{"compound": "BrClIY", "space_group": "P-1, no. 2", "system": "-0.5% uniaxial strain along [010]", "method": "HSE06+D3(BJ)", "calculated smallest direct gap [eV]": 3.543}
{"compound": "hafnium zirconium sulfide HfZrS4", "space_group": "P-3m1, no. 164", "method": "HSE06+D3(BJ)", "calculated smallest direct gap [eV]": 2.356, "hole mass (harmonic mean over directions) [m_e]": 0.755}
{"compound": "Ga2In4SSe5", "space_group": "P3m1, no. 156", "method": "B1WC", "calculated smallest direct gap [eV]": 1.252}
{"compound": "CaSSeSr", "space_group": "R3m, no. 160", "method": "LDA", "calculated smallest direct gap [eV]": 2.727}
{"compound": "magnesium aluminum oxide MgAl10O16", "space_group": "R3m, no. 160", "system": "-0.8% uniaxial strain along [1-100]", "method": "PBE0", "calculated smallest direct gap [eV]": 7.497}
{"compound": "strontium zirconium oxide Sr2Zr3O8", "space_group": "C2/m, no. 12", "method": "RS-DDH", "calculated smallest direct gap [eV]": 6.734}
{"compound": "sodium palladium selenide Na2PdSe2", "space_group": "Cmc21, no. 36", "method": "HSE06", "calculated smallest direct gap [eV]": 2.247}
{"compound": "Pb3Zn3S2Se4", "space_group": "Cm", "method": "HSE06", "calculated smallest direct gap [eV]": 1.822}